According to r2SCAN+D3(BJ), a neutral Sn vacancy (site 1 of 2) in TiSnS4 (P3m1) (36-atom cell, from the pure elements) has a formation enthalpy of 6.4 eV.

At the rVV10 level, MnSnS4 (P2/m, No. 10) shows a cell length a of 5.511 Å, a length of lattice vector b of 3.587 Å, a unit-cell parameter c of 6.281 Å, a ρ of 4.037 g/cm³, a mean NN distance of 2.428 Å and an angle between the a and c axes of the conventional cell of 90.44 degrees.

At the r2SCAN+rVV10 level, a CaYTeSe(11-20) slab (R3m, No. 160) (film 4.2 angstroms in thickness) shows a theoretical band gap of 0.0 eV.

According to rVV10, Cd substituting for Sb in Sb2Se2Te (R-3m) (1 in 14) has a theoretical width of the largest electronic gap close to EF of 0.364 eV and a theoretical energy gap between occupied and unoccupied states of 0.000 eV.

At the r2SCAN+SOC level, a neutral vanadium-on-Sb antisite defect in Ti6VSb2 (P-62m, No. 189) (cell size N_atoms = 27) shows a N(E) within ~0.4 eV of EF of 1.013 states/eV per atom.

According to r²SCAN, Na2LiRhH6 (Fm-3m) has an aggregate compressional wave velocity VP of 5.622 km s⁻¹, a S-wave velocity of the polycrystalline material of 3.505 km s⁻¹ and a Debye temperature (elastic) of 545.9 K.

According to TASK, Ge substituting for Al (12-fold site) in Al3C (R-3m) (1 in 21) has a N(E) within ~0.4 eV of EF of 0.192 states/eV per atom.

At the PBEsol level, SrAgBiSe3 (P21/m) shows an average volume per atom of 26 Å3/atom.

According to BEEF-vdW, a Ca2Ti3O8(1 1 0) slab (C2/m, No. 12) (film 5.2 angstroms in thickness) has an ionisation energy of 6.9 eV.

At the PBEsol level, the (001) surface of TiVSi4 (C2/m) (14.2 Å film) shows a work function φ of 4.3 eV.

At the r²SCAN level, the (110) surface of Ba2CaWO6 (Fm-3m) (11.8 Å film) shows an ionisation energy of 5.3 eV.

At the r²SCAN level, a neutral I vacancy (site 2 of 2) in Cs2NbClI5 (I4mm, No. 107) (supercell size: 36 atoms, reference: pure elements) shows a formation enthalpy of 1.9 eV.

According to r²SCAN, a neutral O interstitial in Rh3Cu (C2/m) (32-atom cell) has a N(E) within ~0.4 eV of EF of 1.239 states/eV per atom.

At the LDA level, a SrCa2Te3(0 0 1) slab (Immm, No. 71) (film 6.8 angstroms in thickness) shows an EA of 3.5 eV.

At the PET-MAD-S 1.6 (machine-learned potential) level, a neutral Sn vacancy (9-fold site) in Ti5Sn4 (P63/mcm, No. 193) (36-atom supercell, Ti-rich conditions) shows a formation enthalpy of 2.4 eV.

According to HSE06, K3Ag2AuAs2 (C2/m) has a Debye temperature (elastic) of 157.0 K.

At the SCAN+rVV10 level, Ca2PbSnO6 (P21/c, No. 14) shows an effective mass of electrons of 0.46 m₀.

According to PBEsol, VZn2CdGa3 (C2/m, No. 12) has a bulk modulus K of 99 GPa.

According to PBEsol, a neutral Sc-on-Se antisite defect (5-fold site) in MgY3Sc3Se8 (R-3m, No. 166) (cell size N_atoms = 30) has a N(E) within ~0.4 eV of EF of 0.461 states/eV per atom.

At the PBEsol level, RuBC (Amm2, No. 38) shows an average volume per atom of 9 Å3/atom.

At the r2SCAN+SOC level, a P-for-N substitution (next to 3 Ta and 3 Ti) in Ti2TaW2N5 (P3m1, No. 156) (on 1 of 20 sublattice sites) (remark: doubtful: it includes the strain energy of another functional's geometry) shows a substitutional energy of 3.5 eV.

At the EV93 level, an Y2RhSi2(0 1 0) slab (C2/m, No. 12) (film 8.3 angstroms in thickness) shows a N(E) within ~0.2 eV of EF of 0.733 states/eV per atom.

According to PET-OMat-S (machine-learned potential), a Li-for-Zr substitution in rocksalt ZrC (on 1 of 16 sublattice sites) has a substitutional energy of 5.6 eV.

According to HSE06, the (100) surface of InGa3N4 (I-42m) (11.6 Å film) has an ionisation energy of 4.7 eV.

According to r²SCAN, Ti2NbZn (I4/mmm, No. 139) has a N(E) within ~0.4 eV of EF of 0.955 states/eV per atom.

At the PBEsol level, a FePt3Ga(1 0 0) slab (C2/c, No. 15) (film 6.5 angstroms in thickness) (remark: doubtful) shows a spin polarization around the Fermi energy of -25.53 %.

At the HSE12s level, half-Heusler MnPtSn (F-43m) shows a net magnetic moment μ of 1.5 μB per atom. Experimentally, MnPtSn (F-43m) has a saturation moment per atom of 1.14 μB (C1b).

At the HSE06 level, a neutral Ni vacancy in Ir3Ni (Pmmm, No. 47) (32-atom supercell, Ir-rich conditions) (remark: doubtful: it includes the strain energy of another functional's geometry) shows a formation enthalpy of 1.9 eV.

According to AM05, Sr2TiAlO6 (Fm-3m, No. 225) has a N(E) within ~0.4 eV of EF of 0.472 states/eV per atom.

According to optPBE-vdW, a Sc4AgIn2Ga(10-10) slab (R-3m, No. 166) (film 7.0 angstroms in thickness) has a N(E) within ~0.2 eV of EF of 0.951 states/eV per atom.

According to HLE17, a sheet of ZrPt2Se4Te2 (Cm, No. 8) (thickness 1 layer) has a theoretical band gap of 0.1 eV.

At the r²SCAN level, a neutral Zn vacancy (site 3 of 3) in MgCd2Zn3Te6 (Pmm2, No. 25) (cell size N_atoms = 24) (remark: doubtful) shows a theoretical width of the largest electronic gap close to EF of 1.549 eV.